* gaseous BBr, name: boron monobromide: ωB97X-D3(BJ) zero-point energy 0.044 eV, harmonic wavenumber 705 cm-1
* gaseous GaCl3(OMe2)⁻, doublet, in loosely held pieces, anion of: trichloro(dimethyl ether)gallium: ωB97X-D3(BJ) zero-point energy 2.291 eV
* gaseous ScCl3(CO)⁻, doublet, anion of: carbonyltrichloroscandium: ωB97X-D3(BJ) zero-point energy 0.271 eV, lowest harmonic wavenumber 35 cm-1, highest harmonic wavenumber 1967 cm-1
* gaseous WF(OH), name: fluoro(hydroxo)tungsten: ωB97X-D3(BJ) (remark: a ground state's spin is unsure) zero-point energy 0.413 eV, lowest harmonic wavenumber 79 cm-1, highest harmonic wavenumber 3987 cm-1
* gaseous AlMe⁺, doublet, cation of: methylaluminium: ωB97X-D3(BJ) zero-point energy 0.940 eV, lowest harmonic wavenumber 541 cm-1, highest harmonic wavenumber 3171 cm-1
* gaseous HfCl4(py), name: tetrachloro(pyridine)hafnium: ωB97X-D3(BJ) zero-point energy 2.638 eV
* gaseous SiH2(OH)2⁺, doublet, cation of: dihydroxysilane: ωB97X-D3(BJ) zero-point energy 1.084 eV, lowest harmonic wavenumber 214 cm-1, highest harmonic wavenumber 3882 cm-1
* gaseous TaO2, name: tantalum dioxide: ωB97X-D3(BJ) zero-point energy 0.146 eV
* gaseous (SiH3)2O⁺, doublet, cation of: disiloxane: ωB97X-D3(BJ) zero-point energy 1.390 eV
* gaseous ZrCl(OH)3, name: chlorotrihydroxozirconium: ωB97X-D3(BJ) zero-point energy 1.031 eV, lowest harmonic wavenumber 69 cm-1, highest harmonic wavenumber 4022 cm-1
* gaseous Sn(OAc)2⁺, doublet, cation of: bis(acetato)tin: ωB97X-D3(BJ) zero-point energy 2.811 eV
* gaseous Mo(CO)3(PMe3)⁻, doublet, anion of: tricarbonyl(trimethylphosphine)molybdenum: ωB97X-D3(BJ) zero-point energy 3.789 eV
* gaseous Zr(OMe)4⁻, doublet, anion of: tetramethoxozirconium: ωB97X-D3(BJ) (remark: the ion is at best metastable) zero-point energy 4.441 eV
* gaseous P(OEt)3⁺, doublet, cation of: triethoxyphosphine: ωB97X-D3(BJ) zero-point energy 5.886 eV
* gaseous PbMe2, name: dimethyllead: ωB97X-D3(BJ) zero-point energy 1.897 eV
* gaseous SnCl2(OMe)⁻, singlet, anion of: dichloro(methoxo)tin: ωB97X-D3(BJ) zero-point energy 1.174 eV, lowest harmonic wavenumber 58 cm-1, highest harmonic wavenumber 3045 cm-1
* gaseous ScH(vinyl)2⁺, doublet, rearranged, cation of: hydridodivinylscandium: ωB97X-D3(BJ) zero-point energy 2.504 eV
* gaseous AlMe3(NMe3)⁺, doublet, cation of: trimethyl(trimethylamine)aluminium: ωB97X-D3(BJ) zero-point energy 6.267 eV
* gaseous SnMe2(NMe2)⁻, singlet, anion of: (dimethylamido)dimethyltin: ωB97X-D3(BJ) zero-point energy 4.095 eV
* gaseous Fe(CO)3(NH3), name: amminetricarbonyliron: ωB97X-D3(BJ) zero-point energy 1.701 eV
* gaseous GaF(OH)⁺, singlet, cation of: fluoro(hydroxo)gallium: ωB97X-D3(BJ) zero-point energy 0.412 eV
* gaseous GeH3(CF3)⁻, doublet, anion of: (trifluoromethyl)germane: ωB97X-D3(BJ) (remark: the ion is at best metastable) zero-point energy 0.883 eV, lowest harmonic wavenumber 78 cm-1, highest harmonic wavenumber 1997 cm-1
* gaseous GaMe2(OH)⁻, doublet, anion of: hydroxodimethylgallium: ωB97X-D3(BJ) (remark: the ion is at best metastable) zero-point energy 2.252 eV
* gaseous SiH2(NH2)2⁺, doublet, cation of: diaminosilane: ωB97X-D3(BJ) zero-point energy 1.892 eV